SevenNet-l3i5 (machine-learned potential) gives copper germanium selenide (Cm) a K_0 of 56 GPa.

GLLB-SC gives Ge5SiN8 (F-43m) a m_e* of 0.39 mₑ.

DFT-PBEsol gives NbAl2SrO6 (I-42m) a volume per atom of 10 Å³/atom.

DFT-PBE gives Zn3MgO4 (Amm2) (-1% axial strain in the [010] direction) a wavenumber of the lowest-lying optical phonon at the Brillouin zone centre (negative if imaginary) of 61.04 1/cm.